Calculated properties

## Ga2AlAs3 in P3m1, (11-20) surface, 8.1 Å film
PET-MAD-S 1.6 (machine-learned potential) results
surface energy: 0.7 J/m²

## ordered Ta₀.₅Nb₀.₅N in Cm, Sb_Nb center (site 1 of 2), 1 in 6
GGA-PBE results
average DOS within approximately ±0.4 eV of the Fermi level: 0.096 states/eV per atom

## bcc Fe in Im3̄m, (110) facet, 9.8 Å film
GGA-PBEsol results
surface energy: 2.9 J/m²
lab value: Fe (δ, Im-3m): mean surface energy 2.08 J/m² (at the melting point)

## vacancy-ordered double perovskite Cs₂TeI₆, Hf_Te center, 1 in 4
r²SCAN results
substitution energy: -4.6 eV

## Janus PtSSe in P3m1, freestanding sheet, 1 layer
r²SCAN results
remark: doubtful
ionization potential (IP): 6.6 eV

## IrTeSe in Cm
r2SCAN+rVV10 results
average DOS within approximately ±0.4 eV of the Fermi level: 0.236 states/eV per atom

## HfNi₅ in F4̄3m, Hf_Ni⁰ center (16-fold site), 24-atom cell
GGA-PBEsol results
average DOS within approximately ±0.4 eV of the Fermi level: 0.845 states/eV per atom

## ordered AlP₀.₈As₀.₂ in R3m
LDA results
remark: without LO-TO splitting
highest phonon wavenumber at q = 0 (without LO–TO splitting): 470 1/cm

## bcc Mo, (001) facet, 9.4 Å film
GGA-PBEsol results
mean distance to the closest neighbouring atom: 2.627 Å
film thickness t from the outermost nuclear positions: 7.510 Å
shortest nearest-neighbor distance: 2.601 Å

## BiSb₃Se₃Te₃ in Cm, Teᵢ⁰ center, 30-atom cell, from the pure elements
PET-OMat-S+D3(BJ) (machine-learned potential) results
formation energy E_f: 1.7 eV

## Mo3S5Se in Cm, Cl substituting for S (site 3 of 5), 20% Cl
r²SCAN results
remark: doubtful
net spin magnetization integrated over the cell: 0.485 μB
max. atomic spin moment ms: 0.458 μB

## KLiTe in P4/nmm, As_Te center, under -1% of biaxial strain in the (001) plane, 1 in 8
GGA-PBE results
substitution energy: 2.4 eV